Simulation summary

r²SCAN predicts that GeSi5C5Sn (P3) has an a-axis lattice constant of 5.677 Å and a c-axis lattice parameter of 5.421 Å.

r²SCAN predicts that Cd4MgSe5 (I-4) has an a-axis lattice constant of 9.635 Å and a c-axis lattice parameter of 6.096 Å.